Calculations on fluorite-type TbO2 (4f electrons in the valence) with PBEsol yield a spin moment per Tb atom of 6.22 μ_B. In experiments on it, the ordered moment is 6.25 μB (for Tb).